First-principles data

With PBEsol, we obtain for an As-on-S substitution (As_S) (next to 1 Hg and 3 Zn) in ordered Cd0.25Hg0.25Zn0.5S (space group No. 156) (6.25% As doping, +2.4% biaxial strain in the (0001) plane) a calculated largest spacing between adjacent energy levels near the Fermi level of 0.634 eV and a calculated HOMO-LUMO gap of 0.000 eV.
With LDA, we obtain for a neutral As vacancy (site 3 of 6) in GaAl2As3 (space group Cm) (36-atom cell) a calculated largest spacing between adjacent energy levels near the Fermi level of 0.511 eV and a calculated HOMO-LUMO gap of 0.000 eV.